Simulation summary

* monoclinic Cu₂Se₂SiTe₂Zn in C2, monoclinic: r²SCAN lowest zone-centre optic mode frequency (negative when imaginary) 60.43 1/cm
* monoclinic CdGeNSr₂ in P2₁/m, monoclinic, -3% biaxial strain in the (001) plane: HSE06 (remark: doubtful) E_strained − E_unstrained 14.83 meV/atom
* cubic ordered PbZr₀.₅Ti₀.₅O₃ in Fm3̄m, cubic: MACE-MPA-0+D3(BJ) (machine-learned potential) lowest zone-centre optic mode frequency (negative when imaginary) -146.8 1/cm
* orthorhombic CuMnReTa₄W in Pmm2, orthorhombic: PBEsol density 16.41 g/cc, mean NN distance 2.665 Å, lattice constant a 3.153 Å, unit cell dimension b 13.27 Å, length of lattice vector c 8.793 Å, average of the 8 shortest interatomic distances from the Cu site 2.714 Å
* Sr3Al3Si2SbO14 in P321, +0.75% biaxial strain in the (0001) plane: HSE06 strain perpendicular to the (0001) plane -0.556 %
* tetragonal Ag₅Au₂ in I4/mmm, tetragonal: MACE-MPA-0 (machine-learned potential) G_Hill 25.53 GPa, VRH-averaged elastic modulus E 70.18 GPa, single-crystal elastic constant C11 137.2 GPa, single-crystal elastic constant C12 59.39 GPa, single-crystal elastic constant C13 83.50 GPa, single-crystal elastic constant C33 110.0 GPa
* antifluorite K2ReCl6 in Fm-3m: r²SCAN (remark: not the ground state) calculated bandgap energy 1.7 eV
* trigonal F₆Hg₂Mg in P3̄1m, trigonal: PBEsol enthalpy of formation -2.1 eV atom⁻¹
* MoNi3 in R-3m: MACE-MPA-0 (machine-learned potential) enthalpy of formation 0.1 eV atom⁻¹
* hexagonal C₂CsNiRb in P6̄m2, hexagonal: r²SCAN+rVV10 calculated smallest valence-to-conduction band gap at the same k-point 0.807 eV
* tetragonal MnNi₆Zr in P4/mmm, tetragonal: r²SCAN single-crystal elastic constant C13 139.0 GPa, single-crystal elastic constant C33 264.7 GPa, single-crystal elastic constant C44 115.3 GPa, largest atomic spin magnetic moment 3.788 Bohr magnetons, Voigt-Reuss-Hill Poisson ratio ν_VRH 0.290, longitudinal sound speed in the polycrystalline material 5.884 km/s
* trigonal BaHfN₂O₈ in P3̄, trigonal: MACE-MPA-0 (machine-learned potential) (remark: without LO-TO splitting) highest phonon wavenumber at q = 0 (without LO–TO splitting) 947 1/cm
* Mg2Y2Pt3 in R-3m: PBEsol enthalpy of formation -0.9 eV atom⁻¹
* rhombohedral ordered TiS₀.₅Se₀.₅Te in R3m, rhombohedral: HSE06 (remark: doubtful: it includes the strain energy of another functional's geometry) enthalpy of formation -1.0 eV atom⁻¹
* monoclinic SSn in P2₁/m, monoclinic, +1% biaxial strain in the (001) plane: r²SCAN+rVV10 hole conductivity effective mass (directional harmonic mean) 0.179 m_0, E_strained − E_unstrained 1.125 meV/atom, mean biaxial stress (tension positive) 0.767 GPa; vs experiment: unstrained SSn (orthorhombic, Pnma): hole mass 0.95 m_e (density-of-states)
* tetragonal AlGa₆La in P4/mmm, tetragonal: OFR2 (remark: doubtful) near-Fermi-level density of states (DOS, window half-width ≈ 0.2 eV) 0.375 states/eV per atom
* B2 SrTe, at 2 GPa: LDA (remark: doubtful: the gap is so narrow that the bands may be inverted) hole conductivity effective mass (directional harmonic mean) 0.245 m_0
* rhombohedral Au₃Ba₂ in R3̄m, rhombohedral: LDA (remark: doubtful: it includes the strain energy of another functional's geometry) enthalpy of formation -0.6 eV atom⁻¹
* triclinic BaGa in P1̄, triclinic: optPBE-vdW near-Fermi-level density of states (DOS, window half-width ≈ 0.2 eV) 0.699 states/eV per atom
* NbVB6 in Cm: PBEsol lowest zone-centre optic mode frequency (negative when imaginary) 287.5 1/cm
* monoclinic Cu₂S₄SiZn in Pc, monoclinic, -1.5% uniaxial strain along [100], other dimensions held: r²SCAN hole conductivity effective mass (directional harmonic mean) 0.859 m_0, E_strained − E_unstrained 2.455 meV/atom, uniaxial tensile stress (negative in compression) -2.768 GPa
* orthorhombic IrY₃ in Cmcm, orthorhombic, at 8 GPa: r²SCAN volume per atom 24 Å^3/atom
* monoclinic Ge₃SSeTe in C2/c, monoclinic: SevenNet-0 (machine-learned potential) lowest zone-centre optic mode frequency (negative when imaginary) -124.2 1/cm
* orthorhombic BrF₃PdTl₂ in Amm2, orthorhombic, +2.25% shear strain between [001] and [100]: HSE06 (remark: doubtful) hole conductivity effective mass (directional harmonic mean) 1.349 m_0